Simulation summary

LaB6 (lanthanum hexaboride) in Pm-3m, No. 221, substitutional N impurity at the B site, substitution level 1/24
functional: PBE+D4
electronic DOS in a window of about ±0.4 eV centered on the Fermi energy: 0.166 states/eV per atom

rocksalt lead selenide (001) surface, 15.6 Å slab
functional: PBE
electron affinity: 3.78 eV
expt.: PbSe (Fm-3m): electron affinity = 4.2 eV

ordered Ge1.5Si1.5N4 in P-6, No. 174
functional: PBE+D3(BJ)
calculated largest eigenvalue gap in the neighborhood of the Fermi level: 2.869 eV
calculated energy gap between occupied and unoccupied states: 2.869 eV

In2AlGaO6 in R3
functional: GW (G0W0 from PBE)
calculated Eg: 3.63 eV

Co4Fe6NiPd in I4/mmm, No. 139
functional: LDA (VWN)
electronic DOS in a window of about ±0.4 eV centered on the Fermi energy: 0.942 states/eV per atom
spin polarization ratio near the Fermi energy: -55.26 %
max. atomic spin moment ms: 2.762 Bohr magnetons

Bi2Te3 (bismuth telluride) in R-3m, No. 166
functional: PBE+D3(BJ)
heat of formation: -0.23 eV per atom
expt.: formation enthalpy = -18.7 kcal/mol (rhombohedral, 298 K)

AuMgPd6 in P4/mmm, No. 123, substitutional Fe impurity at the Pd site (next to 4 Au and 8 Pd), substitution level 1/24
functional: PBEsol
lattice constant a: 3.906 Å
cell length c: 7.833 Å
average nearest-neighbor distance at the 12-coordinate dopant site: 2.747 Å
ΔV/V (per-atom volumes): -0.313 %

AlIr4Mn3 in Im-3m, No. 229, substitutional Si impurity at the Mn site, substitution level 1/12
functional: r²SCAN
electronic DOS in a window of about ±0.4 eV centered on the Fermi energy: 0.453 states/eV per atom
spin polarization ratio near the Fermi energy: 95.23 %
total magnetic moment per cell: 45 Bohr magnetons
max. atomic spin moment ms: 3.729 Bohr magnetons